Calculated properties

Task: estimate the HSE06 on r²SCAN geometries result for a Zn atom (bonded to 4 O; 3.15 Å from the defect) at an O vacancy (charge 0; the missing O was bonded to 2 In, 1 Ga and 1 Zn; nearest metals In at 1.8 Å, Zn at 1.9 Å, Ga at 2.2 Å, In at 2.7 Å and Zn at 3.2 Å) in amorphous InGaZnO4 (remark: such values missed their lab check; a learned potential made the glass).
Answer: quadrupole coupling C_Q of ⁶⁷Zn 23.5 MHz